r²SCAN run on lithium chromium titanium oxide in Imma, orthorhombic finished: net magnetic moment μ = 0.0 μB/atom
r²SCAN+rVV10 run on BiMg2O6P in Cmcm, orthorhombic finished: net magnetic moment μ = 0.0 μB/atom
r²SCAN+U+rVV10 run on osmium molybdenum bromide OsMoBr6 in Pmm2, orthorhombic finished: net magnetic moment μ = 0.0 μB/atom
r²SCAN run on BaAgZnP2 in I-4m2 finished: net magnetic moment μ = 0.0 μB/atom
r²SCAN run on LiV3O4 in I4/mmm finished: net magnetic moment μ = 0.0 μB/atom
r²SCAN+rVV10 run on cobalt(III) oxyhydroxide in Fdd2, orthorhombic finished: net magnetic moment μ = 0.0 μB/atom
GGA-PBE run on calcium germanide Ca8Ge in Fm-3m, cubic finished: net magnetic moment μ = 0.0 μB/atom
r²SCAN run on Mo6PbSe6S2 in P-1, triclinic finished: net magnetic moment μ = 0.0 μB/atom
r²SCAN run on Na3Tl4Pb in I-42d finished: net magnetic moment μ = 0.0 μB/atom
r²SCAN run on tungsten beryllium silicide WBeSi in Cmcm, orthorhombic finished: net magnetic moment μ = 0.0 μB/atom
r²SCAN+rVV10 run on strontium gallium sulfide in Cccm, orthorhombic finished: net magnetic moment μ = 0.0 μB/atom
r²SCAN run on cobalt chromium nitride CoCrN2 in Pna2_1, orthorhombic finished: net magnetic moment μ = 0.2 μB/atom
GGA-PBE run on iron cobalt germanide Fe5Co2Ge in Fmmm, orthorhombic finished: net magnetic moment μ = 1.8 μB/atom
r²SCAN run on barium cobalt oxide Ba2Co2O5 in Cc, monoclinic finished: net magnetic moment μ = 0.0 μB/atom
GGA-PBE run on 2H-tungsten(IV) telluride finished: net magnetic moment μ = 0.0 μB/atom
r²SCAN+rVV10 run on KHgP in P63/mmc finished: net magnetic moment μ = 0.0 μB/atom
r²SCAN+U run on manganese gold fluoride MnAuF5 in P-1, triclinic finished: net magnetic moment μ = 0.0 μB/atom
r²SCAN+rVV10 run on Li2CO3 in C2/m finished: net magnetic moment μ = 0.0 μB/atom
optB86b-vdW run on I-copper tungsten selenide finished: net magnetic moment μ = 0.0 μB/atom
GGA-PBE run on scandium orthotantalate in I4_1/a, tetragonal finished: net magnetic moment μ = 0.0 μB/atom
r²SCAN run on barium lead tungsten oxide BaPbWO5 in C2/m, monoclinic finished: net magnetic moment μ = 0.0 μB/atom
r²SCAN run on beryllium molybdenum nitride BeMoN2 in Pnnm, orthorhombic finished: net magnetic moment μ = 0.0 μB/atom
r²SCAN run on Pa3Ge in Pm-3m finished: net magnetic moment μ = 0.0 μB/atom
r²SCAN+rVV10 run on Ca2SBr2 in P-3m1 finished: net magnetic moment μ = 0.0 μB/atom